{"compound": "Ir", "space_group": "Fm-3m", "system": "La migration by the vacancy mechanism, on Ir's site, paired with a vacancy of Ir", "method": "PBEsol on r2SCAN geometries", "remark": "not checked against measurements; may not be converged with the cell's size", "solute–vacancy binding energy (positive = attractive) [eV]": 1.07}
{"compound": "α-cristobalite SiO2(101) with 4.9 single silanols per nm²", "system": "reaction O-AlBr2* + H → O-AlBr* + HBr (ligand's removal by a hydrogen atom; following O-H* + AlBr3 → O-AlBr2* + HBr; the grafted Al is bonded to one O and one OH of the surface), 1.63 nm² cell", "method": "HSE06-D3(BJ)//r2SCAN+rVV10", "computed electronic gap of the thin slab model with its surface states prior to the reaction step [eV]": 6.64, "E_HOMO (slab, vs. vacuum, before reaction) [eV]": -8.39, "lowest unoccupied orbital energy of the unreacted slab on the vacuum scale [eV]": -1.75, "computed band gap of the thin slab at the transition state (surface states included) [eV]": 2.25, "computed HOMO–LUMO gap of the thin slab after reaction (including surface states, any gaseous by-product removed) [eV]": 2.63, "top of the slab's occupied states referenced to vacuum after the step once any gaseous product has left [eV]": -5.43}
{"compound": "diamond cubic Si", "space_group": "Fd-3m", "system": "interstitial Sc, charge 0, spin 3/2, about Td symmetry, nucleus: Sc with 10 Si at 2.50 to 2.79 Å, part of the defect and with the most spin", "method": "PBEsol on HSE06 geometries", "remark": "not checked against measurements; the ground state is unsure; sensitive to the k-mesh", "nuclear quadrupole coupling constant of ⁴⁵Sc [MHz]": 0.00}
{"compound": "polar orthorhombic (Pca21) HfO₂ with Al on 6.25% of the cation sites and compensating vacancies on 1.56% of the O sites", "system": "(001) film, 0% biaxial strain, one Hf₃₀Al₂O₆₃ SQS", "method": "r²SCAN", "remark": "not checked against measurements", "a-axis lattice constant [Å]": 5.244, "b-axis lattice parameter [Å]": 5.010, "lattice constant c [Å]": 5.047}
{"compound": "SiH3CH3 adsorbed on Si-terminated ZrSi2(021) (axes c < a < b)", "method": "rev-vdW-DF2", "remark": "this method missed its lab check", "binding energy to the surface (negative if bound) [eV]": -0.47, "ΔE_f (vs. CH₄(g), SiH₄(g), H₂(g)) [eV]": -0.22}
{"compound": "an O vacancy in amorphous In-Zn oxide (In:Zn = 1:2)", "system": "156-atom sample no. 3", "method": "HISS + transition-state theory with r2SCAN prefactors", "remark": "a learned potential made the glass; not checked against measurements", "defect diffusivity at 100 °C in charge state +2, as log10(D in cm²/s)": -20.7, "defect diffusivity at 200 °C in charge state +2, as log10(D in cm²/s)": -16.4, "defect diffusivity at 300 °C in charge state +2, as log10(D in cm²/s)": -13.7, "defect diffusivity at 400 °C in charge state +2, as log10(D in cm²/s)": -11.8}
{"compound": "gas-phase ion-pair dissociation e⁻ + GeH(NH₂) → Ge(NH₂)⁺ + H⁻ + e⁻", "method": "CCSD(T)//ωB97X-D3(BJ)", "remark": "not checked against measurements", "thermodynamic energy threshold E_thr at 0 K [eV]": 9.07}
{"compound": "EI fragmentation pathway OsBr + e⁻ → Os⁺ + Br + 2e⁻ (gas phase)", "method": "B2GP-PLYP-D3(BJ)//ωB97X-D3(BJ)", "remark": "not checked against measurements; includes a large, rough spin-orbit shift", "thermodynamic energy threshold E_thr at 0 K [eV]": 11.42}